aqueous conversion of [WO(C2O4)(OH)(H2O)2] (distorted octahedral, doublet, ligand bound by 2 carboxyl O) to [WO(C2O4)(OH)(H2O)] (trigonal bipyramidal, doublet, ligand bound by 2 carboxyl O), balanced by liquid water; ligand, in any protonation state: oxalate by PBE0-D3(BJ)/SMD//B3LYP-D4 with no outer waters (remark: not checked against measurements) → standard Gibbs energy change at 25 °C 10.1 kJ/mol
layered hexagonal phase of GaN containing zinc at 16.7% and hafnium at 16.7% of the cation sites, constrained to stay flat, epitaxial constraint: wurtzite-phase (0001), biaxial strain 0%, single quasirandom configuration, Ga₃₂Zn₈Hf₈N₄₈ by r²SCAN+rVV10 → volume per cation site 22.96 Å³, c/a ratio 1.532, mean in-plane stress (positive if tensile) -16.9 GPa
the aqueous oxidation of the Si-Si bond of Si(OH)F-Si on an edge of a ten-atom cage cut from silicon and capped with H, as on a (100) face (a cluster model of silicon) by H2O2 with HF, 3 further explicit waters, etchant at 1 mol/L, its parts already together, an alternative to the lowest path found, multistep oxidation by PBE0-D3(BJ)/SMD//B3LYP-D4 (remark: this method missed its lab check) → Gibbs energy barrier at 25 °C (largest rise from the reactants or any minimum reached first) 58.9 kJ/mol
α-quartz SiO₂(10-10) with 7.6 vicinal silanols per nm², band of the antisymmetric Si-O stretch of O bonded to two Si (one mode per cell) at the reacting site after the step O-H* + SiMe3(NMe2) → O-SiMe3* + HNMe2, 1.3 nm² supercell by r²SCAN+rVV10 (remark: such values missed their lab check in r2SCAN+rVV10; the product may have lower forms) → harmonic wavenumber 1016 cm-1, harmonic wavenumber with D in place of H 1019 cm-1
tetragonal strontium titanium oxide (space group I4/mcm), Cr_Ti defect, charge 0, spin 1, about C1 symmetry, nucleus: Ti with 6 O at 1.87 to 2.06 Å, 3.86 Å from the atom with the most spin, mean of 2 alike by r²SCAN on HSE06 geometries (remark: some of the distortion may be the host's own) → net spin on the atom (in its Voronoi cell) 0.010 electrons
amorphous mixed oxide of indium, gallium and zinc in the atomic proportions 1:3:2, Ga atom (neighbours O at 1.81, 1.82 and 1.86 Å; H at 1.67 Å; nearest metal Zn at 2.85 Å; 1.67 Å from the defect) at an O vacancy holding one H (charge +1; as H on metal; the missing O was bonded to 2 Ga and 1 Zn; nearest metals Ga at 1.8 Å, Ga at 1.9 Å, Zn at 2.2 Å, Ga at 2.9 Å and Zn at 3.4 Å) by HSE06 on r²SCAN geometries (remark: such values missed their lab check; a learned potential made the glass; the sign means little, as η is near 1) → quadrupole coupling C_Q of ⁷¹Ga -13.1 MHz, field-gradient asymmetry η 1
HfO₂ (Pca2₁) doped with Ce at 12.5% of the cation sublattice, ε = 0% (biaxial), (111) film, Hf₂₈Ce₄O₆₄ SQS supercell, uniform P reversal along the tetragonal-mediated path by r²SCAN+rVV10 (remark: this method missed its lab check; real films switch at far lower fields) → intrinsic coercive field from the path's steepest slope (forward) 14.7 MV/cm, intrinsic coercive field from the path's steepest slope (backward) 14.0 MV/cm
tetragonal hafnium(IV) silicate (space group I4₁/amd), (La_Hf + Hᵢ) complex, charge -1, spin 1/2, about C1 symmetry, nucleus: La with 8 O at 2.31 to 2.50 Å and 1 H at 2.62 Å, part of the defect, 2.62 Å from the atom with the most spin by r²SCAN on HSE06 geometries (remark: this charge is never the stable one) → net spin on the atom (in its Voronoi cell) -0.003 electrons
hydroxylated monoclinic HfO2(-111), with 2.3 terminal OH and 2.3 bridging OH per nm², band of the bend of OH bonded to two Hf (the lower in wavenumber of 2 such; 2 modes per cell) at the reacting site before the step O-H* + MoOCl4 → O-MoOCl3* + HCl, 1.3 nm² cell by GGA-PBEsol (remark: not checked against measurements; other bonds also changed, which the equation doesn't show; rough, from few k-points) → infrared intensity (per cell, summed over both in-plane directions) 270 km/mol
a-GaZnO (Ga:Zn = 1:1), Ga atom (bonded to 5 O at 1.83 to 2.22 Å), sample 7, generated by quenching, no defect introduced by HSE06 on r²SCAN geometries (remark: such values missed their lab check; a learned potential made the glass) → quadrupole coupling C_Q of ⁷¹Ga 23.7 MHz
reaction Ni(tmeda)Cl2* → NiCl2* + tmeda* on Al-terminated NiAl(100), tmeda: tetramethylethylenediamine by harmonic transition-state theory on r²SCAN+rVV10//rev-vdW-DF2 (remark: the same calculation in rev-vdW-DF2 missed its lab check on barriers; may be bound too weakly, as this method favours another spin; the barrier may be far too high, as the path may not begin at the reactant's lowest pose; it probably has a faster way to split; only an estimate, as no saddle converged) → log10 of the forward rate constant in s⁻¹ (200 °C) 1.6, log10 of the forward rate constant in s⁻¹ (300 °C) 3.9, log10 of the forward rate constant in s⁻¹ (400 °C) 5.5, log10 of the backward rate constant in s⁻¹ (300 °C, per site at unit coverages) 4.6, log10 of the reaction probability per collision from the gas (300 °C) 0.0
amorphous In-Ga oxide (In:Ga = 1:1), O atom (bonded to 1 In and 2 Ga at 1.85 to 2.19 Å), defect-free, quenched sample 8 by HSE06 on r²SCAN geometries (remark: such values missed their lab check; a learned potential made the glass) → quadrupole coupling C_Q of ¹⁷O 3.09 MHz
one copper atom adsorbed on a 1T-phase PtS₂ monolayer by r²SCAN+rVV10 (remark: this method missed its lab check on metal adatoms; may depend on the cell and k-mesh) → adsorption energy from the free atom (negative if bound) -2.256 eV
amorphous In-Zn oxide (In:Zn = 1:2), O atom (bonded to 2 In and 2 Zn; 2.73 Å from the defect) at an O vacancy holding two H (charge 0; as two H on metals; the missing O was bonded to 2 In and 2 Zn; nearest metals In at 2.1 Å, Zn at 2.2 Å, Zn at 2.4 Å, In at 2.8 Å and Zn at 3.0 Å) by r²SCAN (remark: such values missed their lab check; a learned potential made the glass; includes a lasting rearrangement of the glass) → quadrupole coupling C_Q of ¹⁷O 2.16 MHz, field-gradient asymmetry η 0.71
polar orthorhombic (Pca21) ZrO2 with Si on 3.12% of the cation sites and Ti on 3.12% of the cation sites, stress-free, one quasi-random Zr30SiTiO64 cell by r²SCAN+rVV10 (remark: the polar phase is strongly distorted) → volume per cation site 33.90 Å³, mean polar displacement of the anions from their fluorite sites 0.175 Å
SiO₂ over Si₃N₄, O vacancy (charge -1; spin moment 1 μB; 0.3 Å into the amorphous Si3N4 from the interface; nearest its centre are Si at 1.3 Å, Si at 1.5 Å and O at 2.1 Å) in a stack by PBEsol on HSE06 geometries (remark: atoms' shifts narrowly missed their lab check; one small model of the interface; the carrier is trapped on other atoms nearby) → initial-state Si 2p binding-energy shift caused by the defect (one atom 1.3 Å from the defect's centre) -0.89 eV, initial-state Si 2p binding-energy shift caused by the defect (one atom 1.5 Å from the defect's centre) -0.61 eV, initial-state O 1s binding-energy shift caused by the defect (one atom 2.1 Å from the defect's centre) -0.64 eV, initial-state N 1s binding-energy shift caused by the defect (one atom 2.5 Å from the defect's centre, the lower in value of 2 sorts there) -0.91 eV, initial-state N 1s binding-energy shift caused by the defect (one atom 2.5 Å from the defect's centre, the higher in value of 2 sorts there) -0.40 eV, initial-state O 1s binding-energy shift caused by the defect (one atom 2.6 Å from the defect's centre) -0.54 eV
the gas-phase protolysis ReF6 + HCl → ReClF5 + HF by r²SCAN-D4//ωB97X-D3(BJ) (remark: the same calculation in ωB97M-V missed its lab check on transition metals' reaction enthalpies; strong spin-orbit coupling is left out) → reaction enthalpy at 298 K 9.9 kJ/mol
cyclo[C(CH₃)CH₂CH₂CHCH] on the Si-terminated (021) surface of ZrSi₂ (c < a < b setting) by optB88-vdW//rev-vdW-DF2 (remark: the same calculation in rev-vdW-DF2 missed its lab check) → formation energy (against CH4(g) and H2(g)) 4.50 eV
dangling bond on Si bonded to two C and one O, near the interface between SiO₂ and the underlying 3C-SiC(001), 0.8 Å into the 3C-SiC from interface 1, total charge +1, reaction: Si-H + H on an anion → bare Si + H2 by r²SCAN (remark: one path at one site in one model; a higher saddle may be missing; only H's modes are counted; the same calculation in HSE06 missed its lab check) → zero-point correction to the forward barrier (with hydrogen) -0.130 eV, zero-point correction to the forward barrier (with deuterium) -0.092 eV, zero-point correction to the reverse barrier (with hydrogen) 0.087 eV, zero-point correction to the reverse barrier (with deuterium) 0.062 eV, zero-point correction to the reaction energy (with hydrogen) -0.217 eV, zero-point correction to the reaction energy (with deuterium) -0.154 eV
4H-SiC (space group P63mc), Cl on C's site next to vanadium (V, which isn't a vacancy) on Si's site, 4H polytype, charge +1, spin 3/2, on the quasi-cubic site of C and the quasi-cubic site of Si, about Cs symmetry by HSE06 → net spin on all the C atoms 0.30 electrons, net spin on all the Cl atoms 0.06 electrons, net spin on all the Si atoms 0.82 electrons, net spin on all the V atoms 1.82 electrons
adsorbate-free Ru(0001), band of the bend of CH bonded to two C and Ru (mixed with the C-C stretch of CH bonded to two C and Ru; bend of CH bonded to two C and two Ru; the 3rd highest in wavenumber of 6 such; 2 modes per cell) at the reacting site before the step C5H5* → C5H4* + H* (earlier: Cp is adsorbed alone), 1.0 nm² supercell by rev-vdW-DF2 (remark: not checked against measurements) → infrared intensity (per cell, field normal to the surface) 0.4 km/mol
a-InZnO (In:Zn = 1:3), O atom (bonded to 4 Zn; 3.40 Å from the defect) at an O vacancy (charge 0; the missing O was bonded to 2 In and 2 Zn; nearest metals Zn at 1.8 Å, In at 2.2 Å, In at 2.2 Å, Zn at 2.4 Å and Zn at 3.1 Å) by r²SCAN (remark: not checked against measurements; a learned potential made the glass; it may ionize in a larger cell; with the core hole its sign may differ) → initial-state O 1s binding-energy shift (relative to its element's mean in the defect-free film) 0.07 eV, initial-state O 1s binding-energy shift (relative to the same atom without the defect) -0.01 eV
Ni on one N site 0.8 Å below the N-terminated ε-TaN(10-11) surface, structural relaxation displaces nickel from the site by rev-vdW-DF2 → height of Ni above the clean surface's top atoms 0.23 Å, displacement of Ni from the lattice site 1.19 Å, distance from Ni to the nearest N 2.11 Å, distance from Ni to the nearest Ta 2.47 Å, Bader charge of Ni -0.58 e, largest displacement of a host atom 0.15 Å
a-GaZnO (Ga:Zn = 1:2), O atom (bonded to 4 Zn; 3.17 Å from the defect) at an O vacancy (charge +2; the missing O was bonded to 1 Ga and 3 Zn; nearest metals Zn at 2.1 Å, Zn at 2.3 Å, Zn at 2.5 Å, Ga at 3.1 Å and Zn at 3.3 Å) by HSE06 on r²SCAN geometries (remark: such values missed their lab check; a learned potential made the glass; includes a lasting rearrangement of the glass) → quadrupole coupling C_Q of ¹⁷O 1.27 MHz